Computed values

Task: estimate the DFT-r2SCAN result for the (100) face of CaGe4O9 (#5).
Answer: surface energy 1.2 J m-2

Task: estimate the DFT-HSE06 result for CuSn8Ge15O48 (#1).
Answer: calculated band-gap energy 1.9 eV

Q: What does DFT-r2SCAN give for bismuth nickel indium oxide (BiNi2InO6) (#146)?
A: The ρ is 7.78 g/cm³, the energy above the convex hull of competing phases is 50 meV/atom, the cohesive energy is 4.37 eV/atom and the Fermi-level density of states is 0.02 per eV per atom.

Q: What does DFT-r2SCAN give for AlPO4 (I-4)?
A: The elongation of the Wulff shape is 1.17, the flatness of the equilibrium crystal habit is 1, the area fraction of the dominant facet family in the Wulff shape is 34 %, the average surface energy of the equilibrium crystal shape is 1.30 J m-2, the formation energy ΔEf for a 5 nm crystallite is -2.694 eV/atom and the Wadell sphericity of the Wulff polyhedron is 0.943.

Q: What does DFT-r2SCAN give for uranium germanide (U3Ge) (#221)?
A: The shear modulus of elasticity is 73 GPa and the Young's modulus is 185 GPa.

Task: estimate the DFT-r2SCAN result for nickel palladium silicide (NiPdSi2) (#26).
Answer: E_f -0.5 eV/atom

Q: What does DFT-r2SCAN give for titanium tantalum carbide (Ti2Ta2C3) (#166)?
A: The incompressibility is 260 GPa.

Q: What does DFT-r2SCAN give for the (001) face of hafnium niobium telluride (Hf2NbTe2) (#139)?
A: The OH adsorption energy (r2SCAN) is 0.70 eV, the OOH adsorption energy (r2SCAN) is 4.11 eV and the E_ads(OH) − E_ads(OOH) (r2SCAN) is -3.402 eV.

Q: What does DFT-HSE06 give for niobium molybdenum oxide (Nb2MoO6) (#162)?
A: The calculated band-gap energy is 0.9 eV.

Q: What does r2SCANh give for ScGa35N36 (P3m1)?
A: The net spin moment is 0.0 Bohr magnetons per atom.

Q: What does rev-vdW-DF2 give for AlSb7(PO4)8 (#8)?
A: The ρ is 4.11 g/cm³ and the energy above the convex hull of competing phases is 29 meV/atom.

Q: What does DFT-r2SCAN give for HfGe2O6 (#15)?
A: The ρ is 5.53 g/cm³, the energy above the convex hull of competing phases is 63 meV/atom and the cohesive energy is 5.89 eV/atom.

Q: What does DFT-HSE06 give for CaMg2F6 (P-31m)?
A: The HSE06 frequency of the strongest IR mode is 409 1/cm, the HSE06 integrated intensity of the strongest infrared band is 1171 km/mol per formula unit, the summed intensity of all IR-active modes per unit volume with the HSE06 hybrid functional is 21.10 km/mol per Å³, the fraction of the total IR intensity in the strongest line (HSE06) is 49 % and the highest Γ-point phonon frequency without LO–TO splitting (HSE06) is 457 1/cm.

Task: estimate the DFT (LDA) result for the (010) face of yttrium zirconium germanide (Y2Zr3Ge4) (#62).
Answer: surface energy 1.6 J m-2

Q: What does r2SCAN+rVV10 give for In3SbSe2 (#139)?
A: The specific surface energy of the easiest face in its most favourable termination is 0.42 J m-2 and the electron work function for the energetically most favorable surface orientation and termination is 4.24 eV.

Q: What does DFT-r2SCAN give for SrFeSbO5 (Pbam)?
A: The ρ is 5.43 g/cm³, the energy above the convex hull of competing phases is 77 meV/atom and the cohesive energy is 4.96 eV/atom.

Task: estimate the DFT-r2SCAN result for PKU-5 (Al4B6O15).
Answer: atomic volume 10 Å³ per atom

Q: What does derived from HSE06, and from the study of self-trapping (r2SCAN+rVV10, with the carrier's self-interaction removed), with any spin-orbit correction give for CuC6O2NH4 (#14)?
A: The calculated Eg (incl. any SOC shift) − STH level depth is 1.90 eV.

Q: What does DFT-r2SCAN give for NbCuAl intermetallic (#38)?
A: The shear modulus of elasticity is 101 GPa and the Young's modulus is 253 GPa.

Q: What does DFT-r2SCAN give for SrPdIn2 intermetallic (#63)?
A: The E_f is -0.7 eV/atom.

Task: estimate the r2SCAN+rVV10, against HSE06's band edges result for a Li interstitial in pentasulfur hexanitride (N6S5) (#15) (remark: relaxed again to a volume 9% smaller than its try's).
Answer: donor level below the CBM 1.00 eV and ionisation energy of the defect's deepest level with respect to the closer band edge 1.00 eV

Task: estimate the DFT-r2SCAN result for HfNb2B4 (Immm).
Answer: E_f -0.9 eV/atom

Q: What does r2SCAN+U give for Zn2NiSeO6 (R3)?
A: The ρ is 6.05 g/cm³ and the energy above the convex hull of competing phases is 59 meV/atom.

Q: What does an optimally tuned hybrid (PBE-based) give for AgBO2 (Cc)?
A: The tuned short-range exact-exchange mixing parameter is 39.2 % and the second central moment of the Wannier function used in the tuning procedure is 0.76 Å².